According to r2SCAN, monoclinic Al₂InAs₃ (Cm, #8) has a hole effective mass (harmonic mean over directions) of 0.232 m0. At the HISS level, orthorhombic Al₃GdLa₂F₁₈ (Immm, #71) (remark: doubtful) shows a hole effective mass (harmonic mean over directions) of 7.371 m0. According to LDA, monoclinic Au₂LiNaBr₄ (P2/m, #10) (remark: doubtful) has a hole effective mass (harmonic mean over directions) of 1.328 m0. According to PBEsol, trigonal InNO₂ (P3₁21, #152) has a hole effective mass (harmonic mean over directions) of 0.649 m0, an isotropic shear modulus μ (Hill approximation) of 8.55 GPa, an E_Hill of 22.83 GPa, a single-crystal elastic constant C11 of 32.74 GPa, a single-crystal elastic constant C12 of 20.87 GPa and a single-crystal elastic constant C13 of 14.65 GPa. According to HISS, a 2D sheet of triclinic CuS₂C₂O₆F₆ (P1̄, #2) (1 layer) has a hole effective mass (harmonic mean over directions) of 1.902 m0 and a maximum spin magnetic moment on a single atom of 0.851 μB. At the r2SCAN level, orthorhombic HgGeSe (Pmn2₁, #31) (remark: doubtful: it relaxed to a cell whose proportions differ from the given one's by over 8%) shows a hole effective mass (harmonic mean over directions) of 0.534 m0, an isotropic shear modulus μ (Hill approximation) of 4.73 GPa, an E_Hill of 13.06 GPa, a Poisson's ratio (Hill) of 0.382 and a polycrystalline longitudinal sound velocity of 1.876 km/s. At the PBEsol level, rhombohedral ZrNa₂TeO₆ (R3̄, #148) shows a hole effective mass (harmonic mean over directions) of 2.813 m0, an isotropic shear modulus μ (Hill approximation) of 72.77 GPa, an E_Hill of 185.9 GPa, a single-crystal elastic constant C11 of 262.1 GPa and a single-crystal elastic constant C12 of 77.17 GPa. At the PBEsol level, monoclinic GaIn₅P₄As₂ (Cm, #8) (remark: doubtful: the gap is so narrow that the bands may be inverted) shows a hole effective mass (harmonic mean over directions) of 0.067 m0.